Calculated properties

Q: What does DD-PBE0 on HSE06 geometries give for C on O's site in MgO [Fm-3m] (charge +1, spin 3/2, about Oh symmetry, nucleus: Mg with 5 O at 1.98 to 2.10 Å and 1 C at 2.25 Å, 2.25 Å from the atom with the most spin, mean of 6 alike) (remark: the isotropic part lacks core polarization)?
A: The A_iso(²⁵Mg) is -1.06 MHz and the anisotropic ²⁵Mg hyperfine coupling constant b (A∥ = a + 2b) is -0.79 MHz.